At the harmonic transition-state theory on RPBE//rev-vdW-DF2 level, the reaction Al(CH3)3* → Al(CH3)2* + CH3* on Ru(0001) precovered with 11.8 F per nm² (1.02 nm² cell) (remark: any barrier to entering the layer is left out; no saddle, as the path falls straight to the products; may be too fast, as any rise to the separated fragments isn't counted) shows a common logarithm of the reaction probability per surface collision from the gas phase at 300 °C, layer blocking not included of -10.7.
At the harmonic transition-state theory on r2SCAN+rVV10//rev-vdW-DF2 level, the reaction Ir(EtCp)(cod)* → Ir(cyclo[CCH2CH2CHCHCH2CH2CH])(EtCp)* + H* on Ir(211) precovered with 1.1 (EtCp) per nm² (1.82 nm² cell, cod: 1,5-cyclooctadiene) (remark: the same calculation in rev-vdW-DF2 missed its lab check on clean surfaces' barriers; the barrier may be far too high, as the path may not begin at the reactant's lowest pose; the layer rearranges into a higher form than its reference, and a lower one may exist; the search may have missed a lower arrangement of the layer; any barrier to entering the layer is left out; may be too fast, as any rise to the separated fragments isn't counted) shows a common logarithm of the reaction probability per surface collision from the gas phase at 300 °C, layer blocking not included of 0.0.
According to harmonic transition-state theory on rev-vdW-DF2, the elementary step Rh(MeNC(Me)NMe)(CO)2* → Rh(CH3NC(CH3)NCH2)(CO)2* + H* on an B-precovered (23.5 nm⁻²) Rh(111) slab (1.57 nm² cell, Me-amd: N,N'-dimethylacetamidinate) (remark: this method missed its lab check on clean surfaces' barriers; the layer has a lower arrangement that the search missed; the surface itself rearranges; the search may have missed a lower arrangement of the layer) has a log10 of the fraction of gas-phase collisions with the surface that lead to reaction at 300 °C of 0.0.
At the harmonic transition-state theory on optB88-vdW//rev-vdW-DF2 level, CH3OH* → CH2OH* + H* on Mo(110) precovered with 5.3 Cl/nm² (1.12 nm² surface supercell) (remark: the same calculation in rev-vdW-DF2 missed its lab check on clean surfaces' barriers; the barrier may be too high, as the path starts above the reactants' lowest state; any barrier to entering the layer is left out) shows a common logarithm of the reaction probability per surface collision from the gas phase at 300 °C, layer blocking not included of -6.1.